## an As vacancy near the interface of HfO2 on Ga-terminated GaAs(001), 1.8 Å into the GaAs from interface 1, the upper cation-terminated (001) face of GaAs against HfO2, at a site bonded to 4 Ga
HSE06 results
remark: one site in one model; one charge is only metastable; the defect moves or rebonds away from this site; not converged with the cell's size; this method missed its lab check; includes rebonding
vertical trap level above E_V of GaAs, charge state -4 → -3: 1.57 eV
Franck-Condon shift in the final state of the -4 → -3 charge transition: 0.68 eV
ΔQ (-3/-4): 30.1 amu^½ Å